{"compound": "tetragonal BaLaPd₂", "space_group": "P4/mmm, no. 123", "method": "r2SCAN", "electron-phonon resistivity at 300 K [uOhm cm]": 27.4}
{"compound": "rhombohedral VZrCN", "space_group": "R-3m, no. 166", "system": "on the lattice of VTiCN", "method": "r2SCAN", "electron-phonon resistivity at 300 K [uOhm cm]": 78.1}